Simulation summary

| crystal | space group | system | method | remark | result |
|---|---|---|---|---|---|
| Nb | Im3̄m | carbon diffusing interstitially, path: the lowest for long-range travel | RPBE | an unconfirmed saddle | migration energy ΔE_m 1.35 eV |
| aqueous conversion of [Bi(C2H6O7P2)(H2O)6]⁺ (dodecahedral, singlet, ligand bound by 2 phosphoryl O, protonated at alcohol O and phosphoryl O ×2) to [Bi(C2H6O7P2)(H2O)4]⁺ (octahedral, singlet, ligand bound by 2 phosphoryl O, protonated at alcohol O and phosphoryl O ×2) | - | balanced by liquid water; ligand, in any protonation state: 1-hydroxyethane-1,1-diphosphonate | PBE0-D3(BJ)/SMD//B3LYP-D4 with no outer waters | not checked against measurements | ΔG⦵ at 25 °C -8.6 kJ/mol |